First-principles data

| Compound | Space group | Functional | Remark | Maximum zone-center phonon frequency (no LO-TO splitting) [cm⁻¹] |
|---|---|---|---|---|
| Ca2CuO4 | I4/mmm | r²SCAN | without LO-TO splitting | 674 |